formula & space group & case & functional & result \\
\hline
Ti$_2$As & Pnma & - & PBEsol & electronic DOS in a window of about ±0.4 eV centered on the Fermi energy 0.826 states/eV per atom \\
Pt3Si & C2/m & Bi substituting for Si, 1 in 8 & HSE06 & substitution energy E$_{sub}$ 3.08 eV \\